{"compound": "barium strontium calcium telluride (BaSrCa2Te8)", "space_group": "P422", "method": "PET-MAD-S 1.6 (machine-learned potential)", "formation energy [eV/atom]": -1.33}
{"compound": "TiPt2S2Se4", "space_group": "P-3m1", "system": "point defect P_Se (site 1 of 2), 1 in every 16 substituted", "method": "HSE06+D3(BJ)", "D(E) averaged from about 0.4 eV below to about 0.4 eV above EF [states/eV per atom]": 0.255}
{"compound": "gadolinia", "system": "(11-20) surface slab, thickness ≈ 7 Å, Sc substituted for the outermost Gd", "method": "PBEsol", "CBM depth below vacuum [eV]": 2.33}
{"compound": "wurtzite-stannite CZGS", "system": "point defect Sn_Ge, 1 in every 4 substituted", "method": "MACE-MPA-0 (machine-learned potential)", "ΔE_sub [eV]": 0.03}